SrAu₈Ag₃ (Cm, #8) was studied in GGA-PBEsol, where its average DOS within approximately ±0.4 eV of the Fermi level equals 0.269 states/eV per atom, its isotropic shear modulus μ (Hill approximation) equals 31.79 GPa, its Young's modulus E in the Hill approximation equals 86.86 GPa and its Poisson's ratio (Voigt–Reuss–Hill average) equals 0.366. Within r²SCAN+SOC, a neutral Pt antisite on the Mg site in Mg₃Y₃IrPt₂ (P31m, #157) (27-site supercell) is found to have an average DOS within approximately ±0.4 eV of the Fermi level of 0.584 states/eV per atom.